DFT results

- bcc Li, -4.5% biaxial strain in the (001) plane, other dimensions held: PET-MAD-S 1.6 (machine-learned potential) E_strain 7.258 meV per atom, half-trace of the in-plane stress tensor (compression negative) -1.334 GPa
- zinc-blende BeTe, +2.25% biaxial strain in the (001) plane, other dimensions held: DFT (PBEsol) E_strain 9.197 meV per atom, half-trace of the in-plane stress tensor (compression negative) 2.870 GPa
- tetragonal TiSi2C3 (space group I-4m2), +0.5% biaxial strain in the (001) plane: PET-OMAD-S (machine-learned potential) E_strain 0.565 meV per atom, half-trace of the in-plane stress tensor (compression negative) 1.604 GPa
- tetragonal MgZnO2 (space group P4/mmm), +2.4% biaxial strain in the (001) plane, other dimensions held: PET-OMat-S (machine-learned potential) E_strain 11.37 meV per atom, half-trace of the in-plane stress tensor (compression negative) 7.262 GPa
- cubic Na2S, +3% biaxial strain in the (110) plane, other dimensions held: MACE-MPA-0 (machine-learned potential) E_strain 9.578 meV per atom, half-trace of the in-plane stress tensor (compression negative) 2.026 GPa
- zinc-blende InP, -1.5% biaxial strain in the (001) plane, other dimensions held: DFT-LDA E_strain 5.715 meV per atom, half-trace of the in-plane stress tensor (compression negative) -2.541 GPa
- L10 TiAl, +2% uniaxial strain along [110], other dimensions held: PET-OMat-S (machine-learned potential) E_strain 3.468 meV per atom, σ (uniaxial, tension positive) 3.250 GPa
- alpha-quartz SiO2 (space group P3121), +1.2% uniaxial strain along [0001]: PET-MAD-S 1.6 (machine-learned potential) E_strain 0.578 meV per atom, σ (uniaxial, tension positive) 1.202 GPa